First-principles data

| Formula | Space group | Theory | Mixing energy relative to Zr4Rh3Co and Zr4Ir3Co in the Pm structure [meV/atom] |
|---|---|---|---|
| Zr4IrRh2Co | Pm | SevenNet-l3i5 (machine-learned potential) | -1.995 |